First-principles data

HSE06 run on In3NiRh2Y3 [P-62m, #189], (10-10) face, 12.8 Å thick film finished: electron work function = 3.3 eV
r2SCAN run on Au8Mg2Pd [C2/m, #12], (110) face, 3.9 Å thick film (remark: doubtful: the cells may differ in a second way, such as a distortion that only some of them made, so their differences needn't come from the stated change) finished: electron work function = 4.5 eV
vdW-DF run on Cu2MoPt3 [P4/mmm, #123], (101) face, 10.7 Å thick film finished: electron work function = 4.9 eV
HISS run on La3Sb [Pm-3m, #221], (311) face, 8.9 Å thick film finished: electron work function = 2.8 eV
HISS run on Ac2Br2Si, neutral vacant Br site (Va_{Br}) in a sheet, cell size N_atoms = 35 (remark: doubtful) finished: electron work function = 3.8 eV
r2SCAN run on Pd5ScZn4 [P4/mmm, #123], (110) face, 9.0 Å thick film finished: electron work function = 4.4 eV
HSE06 run on VSnS4 [P21/c], (001) surface, 12.4 Å film (remark: doubtful) finished: electron work function = 5.1 eV
r²SCAN+SOC run on VTaC2 [C2/m], (100) surface, 12.9 Å film finished: electron work function = 3.9 eV
r2SCAN run on CV3 [Pnma, #62], (010) face, 6.5 Å thick film finished: electron work function = 4.1 eV
HSE12s run on Co3GeY2 [P63/mmc, #194], (10-10) face, 9.0 Å thick film (remark: doubtful: the cells may be in different spin or electronic states, so their differences needn't come from the stated change) finished: electron work function = 2.7 eV
r2SCAN run on Co2La2Mg [P4/mbm, #127], (101) face, 8.7 Å thick film finished: electron work function = 2.4 eV
HSE06 run on S2Zr5 [C2/c, #15], (001) face, 15.9 Å thick film finished: electron work function = 3.5 eV
r2SCAN run on Mg2Sc2Pd [I4/mmm], (110) surface, 6.9 Å film finished: electron work function = 3.5 eV
r2SCAN run on Pt5Ge [C2/m], (110) surface, 8.9 Å film finished: electron work function = 5.4 eV
r2SCAN run on FeInZr2 [P4/mmm, #123], (110) face, 11.1 Å thick film (remark: doubtful) finished: electron work function = 4.1 eV
r2SCAN run on Fe4Ge2Lu, (100) slab, approximately 10 Å thick, with Sn on the outermost Ge sites (remark: doubtful) finished: electron work function = 4.5 eV
HSE06 run on NiPd2Sb6 [P-31m, #162], (10-10) face, 17.2 Å thick film finished: electron work function = 4.7 eV
LDA run on Mg5Zn [P-6m2, #187], (11-20) face, 6.3 Å thick film finished: electron work function = 3.0 eV
r2SCAN run on Ni2Se3 [R-3c, #167], (10-11) face, 5.0 Å thick film finished: electron work function = 5.3 eV
HSE06 run on dititanium carbide [Pnma, #62], (100) face, 14.9 Å thick film finished: electron work function = 2.5 eV
LDA run on AsSY [Pnma, #62], (010) face, 5.7 Å thick film finished: electron work function = 4.8 eV
PBEsol run on Hf2S4Te2V, nanosheet finished: electron work function = 5.3 eV
LDA run on Hf2Ni2Zn3 [C2/m, #12], (100) face, 12.3 Å thick film finished: electron work function = 3.7 eV
PBEsol run on GeTi5 [Cmmm, #65], (010) face, 6.4 Å thick film finished: electron work function = 4.5 eV
WC run on Ag7In3 [C2/m, #12], (100) face, 7.3 Å thick film finished: electron work function = 4.2 eV
PBEsol run on Rb4IrO4 [I4/m], (100) surface, 4.1 Å film (remark: not the ground state) finished: electron work function = 1.5 eV
PBEsol+SOC run on CaGa2Pt, (010) slab, approximately 10 Å thick, with Ba on the outermost Ca sites finished: electron work function = 1.8 eV
r²SCAN+SOC run on Cu2Sb2Se5, neutral vacant Se site (Va_{Se}) (next to 2 Cu) in a sheet, cell size N_atoms = 36 finished: electron work function = 5.5 eV
LDA run on CrIr2Zn [P4/mmm, #123], (110) face, 9.6 Å thick film finished: electron work function = 5.3 eV
HSE06 run on Zr3TaSi2 [Fmm2], (110) surface, 6.8 Å film finished: electron work function = 3.3 eV
GAM run on HfSTe, Lu-on-Hf substitution (Lu_{Hf}) (12-fold site) in a sheet, 1/12 substitution (remark: doubtful) finished: electron work function = 5.1 eV
optB88-vdW run on CaAu2In [P63/mmc], (10-10) surface, 8.1 Å film finished: electron work function = 4.1 eV